* AlAuSe₂ (100) (P4₂/m, no. 84): r2SCAN+rVV10 (remark: may be polar) surface energy σ 0.48 J/m^2
* chalcopyrite-type CuN₂P: B3LYP calculated E_g (direct) 4.30 eV, ρ 5.14 g cm⁻³, ΔE vs. competing phases 27 meV per atom
* lanthanum diselenide (P2₁/c, no. 14), neutral lanthanum vacancy: r2SCAN+rVV10 net moment change per monovacancy (ΔM_vac) 0.00 μB
* dizirconium silicide (I4/mcm, no. 140), dilute Mn impurity: r2SCAN meta-GGA E_sol(Mn) 0.46 eV, Mn solution enthalpy at saturation 0.72 eV, volume change per Mn solute atom 3.2 Å³, Mn–vacancy binding energy -0.15 eV
* ordered ZnSiSb₀.₅As₁.₅ (C2, no. 5), silicon-site chromium: r2SCAN, against HSE06's band edges acceptor charge transition level referenced to the VBM 0.63 eV, deepest defect level measured from the nearest band edge 0.63 eV
* HgMg₂Te₃ (010) (Cc, no. 9): the study of adsorption in HSE06 (starting from r2SCAN+rVV10's structures) hybrid-DFT (HSE06) adsorption energy for *O 0.96 eV, hybrid-DFT (HSE06) adsorption energy for *S 0.32 eV, E_ads(O) − E_ads(S) (HSE06) 0.63 eV
* Y2MnAl3 (R-3m): r2SCAN meta-GGA shear modulus 61 GPa, E 146 GPa
* Co2VAl (Fm-3m), (110) surface: r2SCAN meta-GGA (remark: on (110), with the saddle 0.34 eV below the gas) r2SCAN NH₃(g) dissociative chemisorption barrier 0.00 eV
* sulphotsumoite (Bi₃STe₂), chlorine at an interstitial site: the study of a defect (r2SCAN+rVV10, against HSE06's band edges) defect formation energy at mid-gap under the most favorable growth conditions 1.34 eV, ΔE_f of the interstitial (E_F at mid-gap, μ of the pure element) -0.39 eV
* MnNi7As2 (I4/mmm), (102) surface: r2SCAN meta-GGA surface energy σ 1.60 J/m^2
* Zr4Ta2C5 (C2/m): DFT (PBEsol) bulk modulus K 227 GPa
* Co₂GaHo₂ (001) (Immm, no. 71): r2SCAN meta-GGA electron work function 2.25 eV